Computed values

## MoWTa(010) (Amm2, no. 38), 9.0 Å thin film
r2SCAN results
average nearest-neighbor distance ⟨dNN⟩: 2.715 Å
vertical distance between the film's topmost and bottommost nuclei: 6.766 Å
min. internuclear distance: 2.679 Å

## orthorhombic manganese phosphide(100), 7.8 Å thin film
PBE results
average nearest-neighbor distance ⟨dNN⟩: 2.294 Å
vertical distance between the film's topmost and bottommost nuclei: 7.218 Å
min. internuclear distance: 2.287 Å

## Ga2NP (P3m1), (11-20) surface, 5.3 Å film
r2SCAN results
average nearest-neighbor distance ⟨dNN⟩: 2.000 Å
vertical distance between the film's topmost and bottommost nuclei: 4.310 Å
min. internuclear distance: 1.851 Å

## NbSSe (R3m, no. 160), isolated sheet, 4 monolayers
PBE+D3(BJ) results
average nearest-neighbor distance ⟨dNN⟩: 2.506 Å
distance between the outermost atomic planes: 21.41 Å
average interlayer spacing: 6.055 Å

## B4N2PAs(11-20) (P3m1, no. 156), 4.4 Å thin film
PBE results
average nearest-neighbor distance ⟨dNN⟩: 1.610 Å
vertical distance between the film's topmost and bottommost nuclei: 3.814 Å
min. internuclear distance: 1.429 Å

## orthorhombic germanium monosulfide (Pnma, no. 62), isolated sheet, 3 monolayers
rev-vdW-DF2 results
average nearest-neighbor distance ⟨dNN⟩: 2.440 Å
distance between the outermost atomic planes: 13.13 Å
average interlayer spacing: 5.252 Å

## calcium zirconium sulfide(010) (Pnma, no. 62), 7.4 Å thin film
PBEsol results
average nearest-neighbor distance ⟨dNN⟩: 2.518 Å
vertical distance between the film's topmost and bottommost nuclei: 6.091 Å
min. internuclear distance: 2.423 Å

## sphalerite-type cadmium telluride(110), 11.7 Å thin film
PBE results
average nearest-neighbor distance ⟨dNN⟩: 2.815 Å
vertical distance between the film's topmost and bottommost nuclei: 9.735 Å
min. internuclear distance: 2.792 Å

## TiWO4(010) (Cmmm, no. 65), 13.7 Å thin film
PBEsol results
average nearest-neighbor distance ⟨dNN⟩: 1.941 Å
vertical distance between the film's topmost and bottommost nuclei: 13.16 Å
min. internuclear distance: 1.835 Å

## PbGe2C(11-20) (P-6m2, no. 187), 9.8 Å thin film
PBE results
average nearest-neighbor distance ⟨dNN⟩: 2.130 Å
vertical distance between the film's topmost and bottommost nuclei: 9.002 Å
min. internuclear distance: 1.900 Å

## tetragonal PWO(001), 14.9 Å thin film
PBEsol results
average nearest-neighbor distance ⟨dNN⟩: 1.916 Å
vertical distance between the film's topmost and bottommost nuclei: 13.65 Å
min. internuclear distance: 1.753 Å

## CaCdAsCl(11-20) (P-6m2, no. 187), 7.0 Å thin film
PBE results
average nearest-neighbor distance ⟨dNN⟩: 2.646 Å
vertical distance between the film's topmost and bottommost nuclei: 5.121 Å
min. internuclear distance: 2.587 Å

## ordered W0.5Mo0.5Si2(110) (P4/mmm, no. 123), 6.8 Å thin film
PBE results
average nearest-neighbor distance ⟨dNN⟩: 2.558 Å
vertical distance between the film's topmost and bottommost nuclei: 4.657 Å
min. internuclear distance: 2.523 Å

## ordered Mg0.5Zn0.5O(100) (Pmmn, no. 59), 4.6 Å thin film
PBE results
average nearest-neighbor distance ⟨dNN⟩: 2.086 Å
vertical distance between the film's topmost and bottommost nuclei: 2.995 Å
min. internuclear distance: 2.039 Å

## stishovite (SiO2) (P42/mnm), (001) surface, 8.0 Å film
PBEsol results
average nearest-neighbor distance ⟨dNN⟩: 1.695 Å
vertical distance between the film's topmost and bottommost nuclei: 6.962 Å
min. internuclear distance: 1.661 Å

## HgGeNAs(11-20) (P3m1, no. 156), 3.9 Å thin film
PBE results
average nearest-neighbor distance ⟨dNN⟩: 2.014 Å
vertical distance between the film's topmost and bottommost nuclei: 2.799 Å
min. internuclear distance: 1.748 Å